With HSE06, we obtain for bcc tungsten (-1% strain applied along the [110] axis) a computed band gap of 0.00 eV. As measured, unstrained W (Im-3m) has a band gap of 0 eV (a metal, no gap).
With LAK, we obtain for SnSi₅N₈ [Pm] (+6.75% [010]/[001] shear strain) a computed band gap of 3.95 eV.
Calculations on Al2Si2TeSe [P2/m] with optB88-vdW yield a computed band gap of 1.14 eV.
Calculations on MgAg2MnO4 [P2/m] (-2.25% biaxial strain in the (001) plane, other dimensions held) with HSE06 yield a computed band gap of 1.53 eV.